Calculated properties

compound; symmetry; system; method; remark; cell spin magnetic moment [Bohr magnetons]; largest on-site spin moment [Bohr magnetons]
cubic AlIrRuZr; F-43m; neutral Zr-on-Ru antisite defect (Zr_{Ru}), 32-atom cell; v2-sregTM; doubtful: the moment doesn't fit the electron count, so bands are partly filled on this k-mesh; 2.222; 0.833